First-principles data

formula, symmetry, method, result
cubic MnCu₇, "Fm3̄m, #225", r²SCAN, free-carrier plasma energy without interband screening 5.52 eV; energy of the lowest plasmon mode 10.72 eV; −Re(ε)/Im(ε) at a wavelength of 633 nm 0.63; solar absorptivity of the opaque material 26 %; luminous transmittance T_lum for a 10 nm thin film 27 %; avg. Im ε_inter for λ from 800 to 2500 nm 49
monoclinic Ca₂Ir₂ZnSn₃, "Cm, #8", r²SCAN, free-carrier plasma energy without interband screening 4.11 eV; minimum Drude plasma frequency over polarization directions 3.15 eV; energy of the lowest plasmon mode 13.87 eV; −Re(ε)/Im(ε) at a wavelength of 633 nm 0.02; solar absorptivity of the opaque material 45 %; luminous transmittance T_lum for a 10 nm thin film 34 %
tetragonal BaNi₆As₂, "P4/mmm, #123", r²SCAN, free-carrier plasma energy without interband screening 3.11 eV; minimum Drude plasma frequency over polarization directions 2.31 eV; energy of the lowest plasmon mode 12.75 eV; −Re(ε)/Im(ε) at a wavelength of 633 nm 0.47; solar absorptivity of the opaque material 41 %; luminous transmittance T_lum for a 10 nm thin film 35 %
La10Sn3P3, P-62m, r²SCAN, free-carrier plasma energy without interband screening 1.36 eV; energy of the lowest plasmon mode 12.62 eV; solar absorptivity of the opaque material 52 %; luminous transmittance T_lum for a 10 nm thin film 33 %; spectral width of the hyperbolic regime 0.00 eV; avg. Im ε_inter for λ from 800 to 2500 nm 25
cubic SrCu₄Bi, "F4̄3m, #216", r²SCAN, free-carrier plasma energy without interband screening 3.85 eV; energy of the lowest plasmon mode 11.50 eV; interband absorption edge 0.67 eV; −Re(ε)/Im(ε) at a wavelength of 633 nm 0.11; solar absorptivity of the opaque material 41 %; luminous transmittance T_lum for a 10 nm thin film 19 %
orthorhombic MgScHfS₄, "Imma, #74", r²SCAN, free-carrier plasma energy without interband screening 2.86 eV; minimum Drude plasma frequency over polarization directions 2.37 eV; energy of the lowest plasmon mode 1.52 eV; extent of the optically clear region above the plasmon energy 1.49 eV; solar absorptivity of the opaque material 72 %; luminous transmittance T_lum for a 10 nm thin film 92 %
monoclinic LaNi₃As₂, "C2/m, #12", r²SCAN, free-carrier plasma energy without interband screening 2.86 eV; minimum Drude plasma frequency over polarization directions 2.40 eV; energy of the lowest plasmon mode 15.71 eV; solar absorptivity of the opaque material 47 %; luminous transmittance T_lum for a 10 nm thin film 30 %; spectral width of the hyperbolic regime 0.00 eV
rhombohedral Y₈ZnP₃Te₄, "R3̄m, #166", r2SCAN+rVV10, free-carrier plasma energy without interband screening 2.38 eV; energy of the lowest plasmon mode 15.97 eV; solar absorptivity of the opaque material 61 %; luminous transmittance T_lum for a 10 nm thin film 57 %; spectral width of the hyperbolic regime 0.00 eV; avg. Im ε_inter for λ from 800 to 2500 nm 19
Sc2ZrGa, P4/mmm, r²SCAN, free-carrier plasma energy without interband screening 3.81 eV; minimum Drude plasma frequency over polarization directions 2.64 eV; energy of the lowest plasmon mode 14.54 eV; −Re(ε)/Im(ε) at a wavelength of 633 nm 0.07; solar absorptivity of the opaque material 43 %; luminous transmittance T_lum for a 10 nm thin film 26 %
tetragonal AgAu₆Ge, "P4/mmm, #123", r²SCAN, free-carrier plasma energy without interband screening 5.80 eV; −Re(ε)/Im(ε) at a wavelength of 633 nm 0.93; solar absorptivity of the opaque material 28 %; luminous transmittance T_lum for a 10 nm thin film 31 %; spectral width of the hyperbolic regime 0.00 eV; avg. Im ε_inter for λ from 800 to 2500 nm 57
tetragonal MgTiCo₂, "P4/mmm, #123", r²SCAN, free-carrier plasma energy without interband screening 3.64 eV; minimum Drude plasma frequency over polarization directions 2.17 eV; energy of the lowest plasmon mode 14.81 eV; solar absorptivity of the opaque material 46 %; luminous transmittance T_lum for a 10 nm thin film 19 %; spectral width of the hyperbolic regime 0.24 eV
orthorhombic Ca₅PdAu₂, "Pbam, #55", r²SCAN, free-carrier plasma energy without interband screening 3.05 eV; minimum Drude plasma frequency over polarization directions 2.44 eV; energy of the lowest plasmon mode 10.42 eV; −Re(ε)/Im(ε) at a wavelength of 633 nm 1.1; solar absorptivity of the opaque material 35 %; luminous transmittance T_lum for a 10 nm thin film 46 %
tetragonal W₂AlSi, "P4mm, #99", r²SCAN, free-carrier plasma energy without interband screening 3.84 eV; minimum Drude plasma frequency over polarization directions 2.01 eV; energy of the lowest plasmon mode 22.87 eV; solar absorptivity of the opaque material 50 %; luminous transmittance T_lum for a 10 nm thin film 19 %; spectral width of the hyperbolic regime 0.22 eV
orthorhombic ScHf₅Ir₆, "Immm, #71", r²SCAN, free-carrier plasma energy without interband screening 4.37 eV; minimum Drude plasma frequency over polarization directions 3.65 eV; energy of the lowest plasmon mode 18.61 eV; solar absorptivity of the opaque material 44 %; luminous transmittance T_lum for a 10 nm thin film 23 %; spectral width of the hyperbolic regime 0.00 eV
ScCu4Zn, F-43m, r²SCAN, free-carrier plasma energy without interband screening 4.67 eV; energy of the lowest plasmon mode 12.54 eV; −Re(ε)/Im(ε) at a wavelength of 633 nm 0.52; solar absorptivity of the opaque material 36 %; luminous transmittance T_lum for a 10 nm thin film 23 %; avg. Im ε_inter for λ from 800 to 2500 nm 40
Ti4AuC3, P63/mmc, r²SCAN, free-carrier plasma energy without interband screening 3.08 eV; energy of the lowest plasmon mode 11.84 eV; −Re(ε)/Im(ε) at a wavelength of 633 nm 0.05; solar absorptivity of the opaque material 45 %; luminous transmittance T_lum for a 10 nm thin film 31 %; spectral width of the hyperbolic regime 0.00 eV